Computed values

* ErPd2In (Fm-3m), (110) surface, 9.4 Å film: DFT (r2SCAN) surface formation energy 0.96 J m⁻²